First-principles data

We ran PBEsol + Boltzmann transport on CaRh2Ge2 (space group I4/mmm) (remark: the same calculation in r2SCAN missed its lab check) and found that its phonon-limited resistivity at 673 K (along a) is 40.9 μΩ cm, its phonon-limited resistivity at 673 K (along c) is 21.2 μΩ cm and its phonon-limited resistivity at 673 K (averaged over directions) is 31.2 μΩ cm. When NiSi (nickel silicide) (space group Pmmn, No. 59) (a < b setting) is calculated with PBEsol + Boltzmann transport (remark: the same calculation in r2SCAN missed its lab check), the phonon-limited resistivity at 673 K (along a) is 28.0 μΩ cm, the phonon-limited resistivity at 673 K (along b) is 26.8 μΩ cm, the phonon-limited resistivity at 673 K (along c) is 17.3 μΩ cm and the phonon-limited resistivity at 673 K (averaged over directions) is 22.9 μΩ cm. When YPd (space group Cmcm) is calculated with r2SCAN+SOC + Boltzmann transport (remark: the same calculation in r2SCAN missed its lab check), the phonon-limited resistivity at 673 K (along a) is 36.5 μΩ cm, the phonon-limited resistivity at 673 K (along b) is 64.1 μΩ cm, the phonon-limited resistivity at 673 K (along c) is 26.2 μΩ cm and the phonon-limited resistivity at 673 K (averaged over directions) is 36.9 μΩ cm. We ran RPBE + Boltzmann transport on LaOs2Si2 (space group I4/mmm) (remark: the same calculation in r2SCAN missed its lab check) and found that its phonon-limited resistivity at 673 K (along a) is 65.9 μΩ cm, its phonon-limited resistivity at 673 K (along c) is 30.4 μΩ cm and its phonon-limited resistivity at 673 K (averaged over directions) is 47.4 μΩ cm. When C14 Laves phase LuOs2 is calculated with r2SCAN + Boltzmann transport (remark: this method missed its lab check; the mean free path is too short for Boltzmann transport to be reliable), the phonon-limited resistivity at 673 K (along a) is 234 μΩ cm, the phonon-limited resistivity at 673 K (along c) is 105 μΩ cm and the phonon-limited resistivity at 673 K (averaged over directions) is 166 μΩ cm. We ran RPBE + Boltzmann transport on V3B2 (space group P4/mbm) (remark: the same calculation in r2SCAN missed its lab check) and found that its phonon-limited resistivity at 673 K (along a) is 36.3 μΩ cm, its phonon-limited resistivity at 673 K (along c) is 21.4 μΩ cm and its phonon-limited resistivity at 673 K (averaged over directions) is 29.4 μΩ cm. We ran PBEsol + Boltzmann transport on intermetallic Mg2Cu (space group Fddd, No. 70) (axes labelled so that c > b > a) (remark: the same calculation in r2SCAN missed its lab check) and found that its phonon-limited resistivity at 673 K (along a) is 12.0 μΩ cm, its phonon-limited resistivity at 673 K (along b) is 14.6 μΩ cm, its phonon-limited resistivity at 673 K (along c) is 16.3 μΩ cm and its phonon-limited resistivity at 673 K (averaged over directions) is 14.1 μΩ cm. We ran RPBE + Boltzmann transport on YNi2Ge2 (yttrium nickel germanide) (space group I4/mmm, No. 139) (remark: the same calculation in r2SCAN missed its lab check) and found that its phonon-limited resistivity at 673 K (along a) is 72.3 μΩ cm, its phonon-limited resistivity at 673 K (along c) is 37.5 μΩ cm and its phonon-limited resistivity at 673 K (averaged over directions) is 55.2 μΩ cm. When B19 WIr is calculated with r2SCAN + Boltzmann transport (remark: this method missed its lab check), the phonon-limited resistivity at 673 K (along a) is 26.9 μΩ cm, the phonon-limited resistivity at 673 K (along b) is 26.7 μΩ cm, the phonon-limited resistivity at 673 K (along c) is 27.1 μΩ cm and the phonon-limited resistivity at 673 K (averaged over directions) is 26.9 μΩ cm. When D022 Al3Nb (tetragonal D0_22-ordered, space group I4/mmm (No. 139)) is calculated with RPBE + Boltzmann transport (remark: the same calculation in r2SCAN missed its lab check), the phonon-limited resistivity at 673 K (along a) is 69.6 μΩ cm, the phonon-limited resistivity at 673 K (along c) is 41.4 μΩ cm and the phonon-limited resistivity at 673 K (averaged over directions) is 56.7 μΩ cm. When intermetallic ZrAu3 (space group Pmmn, No. 59) (a < b setting) is calculated with r2SCAN+SOC + Boltzmann transport (remark: the same calculation in r2SCAN missed its lab check), the phonon-limited resistivity at 673 K (along a) is 91.0 μΩ cm, the phonon-limited resistivity at 673 K (along b) is 57.5 μΩ cm, the phonon-limited resistivity at 673 K (along c) is 110 μΩ cm and the phonon-limited resistivity at 673 K (averaged over directions) is 80.1 μΩ cm. When intermetallic Sc2RuIn (space group P4/mmm, No. 123) is calculated with r2SCAN+SOC + Boltzmann transport (remark: the same calculation in r2SCAN missed its lab check), the phonon-limited resistivity at 673 K (along a) is 44.8 μΩ cm, the phonon-limited resistivity at 673 K (along c) is 21.5 μΩ cm and the phonon-limited resistivity at 673 K (averaged over directions) is 32.9 μΩ cm. We ran r2SCAN + Boltzmann transport on SrNi2Ge (strontium nickel germanide) (space group P6_3/mmc, No. 194) (remark: this method missed its lab check) and found that its phonon-limited resistivity at 673 K (along a) is 18.9 μΩ cm, its phonon-limited resistivity at 673 K (along c) is 283 μΩ cm and its phonon-limited resistivity at 673 K (averaged over directions) is 27.5 μΩ cm. We ran RPBE + Boltzmann transport on CaAg2Ge2 (calcium silver germanide) (space group I4/mmm, No. 139) (remark: the same calculation in r2SCAN missed its lab check) and found that its phonon-limited resistivity at 673 K (along a) is 42.8 μΩ cm, its phonon-limited resistivity at 673 K (along c) is 21.4 μΩ cm and its phonon-limited resistivity at 673 K (averaged over directions) is 32.1 μΩ cm. When C49 ZrSi2 is calculated with r2SCAN+SOC + Boltzmann transport (remark: the same calculation in r2SCAN missed its lab check), the phonon-limited resistivity at 673 K (along a) is 37.6 μΩ cm, the phonon-limited resistivity at 673 K (along b) is 89.7 μΩ cm, the phonon-limited resistivity at 673 K (along c) is 31.0 μΩ cm and the phonon-limited resistivity at 673 K (averaged over directions) is 42.9 μΩ cm. We ran PBEsol + Boltzmann transport on intermetallic Ni2In3 (space group P-3m1, No. 164) (remark: the same calculation in r2SCAN missed its lab check) and found that its phonon-limited resistivity at 673 K (along a) is 14.9 μΩ cm, its phonon-limited resistivity at 673 K (along c) is 21.8 μΩ cm and its phonon-limited resistivity at 673 K (averaged over directions) is 16.7 μΩ cm. We ran r2SCAN + Boltzmann transport on Ca2Pd3Ge (space group R-3m) (remark: this method missed its lab check) and found that its phonon-limited resistivity at 673 K (along a) is 41.1 μΩ cm, its phonon-limited resistivity at 673 K (along c) is 21.0 μΩ cm and its phonon-limited resistivity at 673 K (averaged over directions) is 31.2 μΩ cm. When TaMoN (tantalum molybdenum nitride) (space group P4/nmm, No. 129) is calculated with PBEsol + Boltzmann transport (remark: the same calculation in r2SCAN missed its lab check; the phonons aren't converged; the lattice has imaginary phonons at 295 K in one or more functionals), the phonon-limited resistivity at 673 K (along a) is 20.7 μΩ cm, the phonon-limited resistivity at 673 K (along c) is 120 μΩ cm and the phonon-limited resistivity at 673 K (averaged over directions) is 28.6 μΩ cm. When theta-TaN is calculated with RPBE + Boltzmann transport (remark: the same calculation in r2SCAN missed its lab check), the phonon-limited resistivity at 673 K (along a) is 70.7 μΩ cm, the phonon-limited resistivity at 673 K (along c) is 122 μΩ cm and the phonon-limited resistivity at 673 K (averaged over directions) is 82.2 μΩ cm. When intermetallic MgAl2 (space group I4_1/amd, No. 141) is calculated with r2SCAN + Boltzmann transport (remark: this method missed its lab check), the phonon-limited resistivity at 673 K (along a) is 13.2 μΩ cm, the phonon-limited resistivity at 673 K (along c) is 15.8 μΩ cm and the phonon-limited resistivity at 673 K (averaged over directions) is 14.0 μΩ cm. When intermetallic BaAg5 (space group P6/mmm, No. 191) is calculated with r2SCAN + Boltzmann transport (remark: this method missed its lab check), the phonon-limited resistivity at 673 K (along a) is 71.4 μΩ cm, the phonon-limited resistivity at 673 K (along c) is 23.9 μΩ cm and the phonon-limited resistivity at 673 K (averaged over directions) is 42.9 μΩ cm. When Mo2CoB2 (molybdenum cobalt boride) (space group Immm, No. 71) is calculated with RPBE + Boltzmann transport (remark: the same calculation in r2SCAN missed its lab check), the phonon-limited resistivity at 673 K (along a) is 57.9 μΩ cm, the phonon-limited resistivity at 673 K (along b) is 42.6 μΩ cm, the phonon-limited resistivity at 673 K (along c) is 74.8 μΩ cm and the phonon-limited resistivity at 673 K (averaged over directions) is 55.4 μΩ cm. We ran PBEsol + Boltzmann transport on V2GaC (space group P63/mmc) (remark: the same calculation in r2SCAN missed its lab check) and found that its phonon-limited resistivity at 673 K (along a) is 38.8 μΩ cm, its phonon-limited resistivity at 673 K (along c) is 84.4 μΩ cm and its phonon-limited resistivity at 673 K (averaged over directions) is 47.3 μΩ cm. When AlB2 (aluminum boride) (space group P6/mmm, No. 191) is calculated with RPBE + Boltzmann transport (remark: the same calculation in r2SCAN missed its lab check), the phonon-limited resistivity at 673 K (along a) is 13.3 μΩ cm, the phonon-limited resistivity at 673 K (along c) is 11.2 μΩ cm and the phonon-limited resistivity at 673 K (averaged over directions) is 12.5 μΩ cm.